Calculated properties

Compound	Space group	Theory	Remark	B/G	P-wave velocity VP [km/s]	Transverse sound velocity [km/s]	Average acoustic velocity [km/s]	Debye characteristic temperature [K]	Glass limit of κ_lat [W m-1 K-1]
L21 Fe2ZrSi	-	r2SCAN	-	1.73	7.18	4.10	4.56	580	1.6
Ru3Rh5	Pmm2	r2SCAN	metallic, and in good metals electrons carry most of the heat	2.27	6.21	3.27	3.66	456	1.2
SrNiIrAl5	Imm2	r2SCAN	metallic, and in good metals electrons carry most of the heat	1.58	5.23	3.07	3.40	385	0.91
Gd3RuO7	Cmcm	r2SCAN	-	1.82	5.71	3.21	3.58	452	1.2
VW2MnB4	Pmm2	r2SCAN	metallic, and in good metals electrons carry most of the heat	1.40	7.26	4.39	4.85	679	2.0
BiSe2	C2/m	r2SCAN+rVV10	-	2.78	2.40	1.18	1.33	128	0.28
TmNi2Si2	I4/mmm	r2SCAN	metallic, and in good metals electrons carry most of the heat	1.99	5.68	3.12	3.47	425	1.1
Ba3Pt4Sb4	Immm	r2SCAN+rVV10	metallic, and in good metals electrons carry most of the heat	2.72	3.54	1.76	1.97	196	0.44